Calculated properties

## AgPdF$_4$ in No. 12
DFT (r2SCAN) results
magnetic moment: 0.00 μB/atom

## K$_2$Mn$_2$C$_{12}$O$_{12}$·2H$_2$O in No. 14
DFT (r2SCAN) results
magnetic moment: 0.00 μB/atom

## Nb$_4$W$_5$ in No. 139
DFT (r2SCAN) results
magnetic moment: 0.00 μB/atom

## CaMg$_4$Ga$_2$ in No. 136
DFT (r2SCAN) results
magnetic moment: 0.00 μB/atom

## Ba$_2$CrNbO$_6$ in No. 194
DFT (r2SCAN) results
magnetic moment: 0.00 μB/atom

## ScWN$_2$ in No. 2
r²SCAN+rVV10 results
magnetic moment: 0.00 μB/atom

## Ba$_7$SrNb$_4$V$_4$O$_{24}$ in No. 121
hybrid DFT (HSE06) results
magnetic moment: 0.00 μB/atom

## Lu$_2$ZrO$_5$ in No. 2
HSEsol results
magnetic moment: 0.00 μB/atom